Simulation summary

1. amorphous HfO2 with 6.7 OH per nm², after adsorbing 3.3 HF per nm², 1.20 nm² cell: r2SCAN+rVV10 (remark: a rebuilt layer, which a real surface needn't reach; one patch of a glass that a learned potential made) vacuum potential energy step change from the unmodified surface, relative to the deep-slab potential 0.48 eV
2. initially clean wurtzite ZnO(10-10) surface after adsorption of 3.0 HCl molecules per nm², periodic surface cell, 1.34 nm² in area: HSE06//r2SCAN+rVV10 vacuum potential energy step change from the unmodified surface, relative to the deep-slab potential 0.82 eV
3. rearranged, initially bare β-Ga2O3(010) with 0.7 O/nm² each replaced by 2 Br, periodic surface cell, 1.37 nm² in area: RPBE//r2SCAN+rVV10 (remark: a rebuilt layer, which a real surface needn't reach) vacuum potential energy step change from the unmodified surface, relative to the deep-slab potential -0.80 eV
4. Si(100)-p(2×2) + 3.4 HBr/nm², adsorbed on the bare buckled-dimer surface, periodic surface cell, 1.18 nm² in area: HSE06//r2SCAN+rVV10 (remark: r2SCAN+rVV10 missed its lab check on level shifts) vacuum potential energy step change from the unmodified surface, relative to the deep-slab potential 0.30 eV
5. β-Si3N4(10-10) slab with 6.8 HCl adsorbed per nm² of its initially bare face, periodic surface cell, 1.32 nm² in area: r2SCAN+rVV10 (remark: a rebuilt layer, which a real surface needn't reach) vacuum potential energy step change from the unmodified surface, relative to the deep-slab potential -0.44 eV
6. GaN(0001) (initially 0.75 ML OH + 0.25 ML H2O filling the Ga top sites) with 5.7 Cl atoms per nm² in place of OH, periodic surface cell, 1.05 nm² in area: RPBE//r2SCAN+rVV10 (remark: a rebuilt layer, which a real surface needn't reach; the polar slab has an unscreened field; the starting surface has a lower form) vacuum potential energy step change from the unmodified surface, relative to the deep-slab potential 0.85 eV
7. bare buckled-dimer Ge(100), p(2×2) cell, following bromine adsorption to 9.4 × 10¹⁴ cm⁻², periodic surface cell, 1.28 nm² in area: rev-vdW-DF2//r2SCAN+rVV10 (remark: a rebuilt layer, which a real surface needn't reach; r2SCAN+rVV10 missed its lab check on level shifts) vacuum potential energy step change from the unmodified surface, relative to the deep-slab potential 1.24 eV
8. AlN(10-10), with one NH2 on each top Al and one H on each top N, after replacing 2.2 NH2 per nm² by F, 0.93 nm² cell: HSE06//r2SCAN+rVV10 vacuum potential energy step change from the unmodified surface, relative to the deep-slab potential 0.62 eV
9. α-SiO2(0001) (quartz, bare siloxane termination + 0.7 adsorbed HCl per nm²), periodic surface cell, 1.44 nm² in area: rev-vdW-DF2//r2SCAN+rVV10 (remark: a rebuilt layer, which a real surface needn't reach) vacuum potential energy step change from the unmodified surface, relative to the deep-slab potential -0.13 eV
10. hydroxyl-terminated monoclinic-phase ZrO2(-111) carrying 4.5 bridging OH groups per nm², after 0.8 OH groups per nm² were each replaced by one F, periodic surface cell, 1.33 nm² in area: rev-vdW-DF2//r2SCAN+rVV10 vacuum potential energy step change from the unmodified surface, relative to the deep-slab potential 0.31 eV
11. H/diamond(100), coverage 23.7 H nm⁻², adsorbed on the clean 2×1 reconstruction with symmetric dimers, periodic surface cell, 1.01 nm² in area: r2SCAN+rVV10 (remark: a rebuilt layer, which a real surface needn't reach; r2SCAN+rVV10's magnetism here may be an artefact; this method missed its lab check on level shifts) vacuum potential energy step change from the unmodified surface, relative to the deep-slab potential -2.76 eV
12. Si0.5Ge0.5(100)-(2×1), with one H on each dimer atom, after adsorbing 19.6 O per nm², 1.23 nm² cell: rev-vdW-DF2//r2SCAN+rVV10 (remark: a rebuilt layer, which a real surface needn't reach; one random arrangement of the alloy; r2SCAN+rVV10 missed its lab check on level shifts) vacuum potential energy step change from the unmodified surface, relative to the deep-slab potential 0.25 eV